Simulation summary

We ran LDA on PbTa5C3Ge3 in P3m1 and found that its calculated band-gap energy is 0.0 eV. We ran HSE06+D3 on C4H6O2S2 in P-1 and found that its calculated band-gap energy is 3.9 eV. We ran rSCAN on PtPdNi2SiGe3 in Pm (-1.6% [001] uniaxial strain) and found that its calculated band-gap energy is 0.0 eV. We ran GW (G0W0 from r2SCAN) on Zr4Pt4SnGeSi2 in Pm (-1.2% uniaxial strain along [001]) and found that its calculated band-gap energy is 1.5 eV. When IrAlO4 in I41md (at 7.5 GPa) is calculated with GGA-PBEsol, the calculated band-gap energy is 0.0 eV. When C6H12N3OP in R3m (at a pressure of 8 GPa) is calculated with HSE06+D3, the calculated band-gap energy is 5.5 eV. We ran r2SCAN-L on TiTaRu2Ga4 in P4mm and found that its calculated band-gap energy is 0.0 eV. When Cd4MnPd5 in P4/mmm (FM spin arrangement) is calculated with HSE, the calculated band-gap energy is 0.0 eV. When Cs3RbRhO4 in Cm (+5.4% [010]/[100] shear strain) is calculated with M08-HX, the calculated band-gap energy is 5.1 eV. When SrCaNi2Al6 in Amm2 is calculated with LDA, the calculated band-gap energy is 0.0 eV. We ran HSE on Rh2NiAl4 in R-3m (biaxially strained by -3% in the (0001) plane) and found that its calculated band-gap energy is 0.0 eV. We ran HSEsol on KZnCoH6 in P312 and found that its calculated band-gap energy is 3.1 eV.